Calculated properties

Q: What does r²SCAN give for Ti<sub>2</sub>Ta<sub>3</sub>B<sub>6</sub> in Cmmm, No. 65?
A: The bulk elastic modulus is 276 GPa.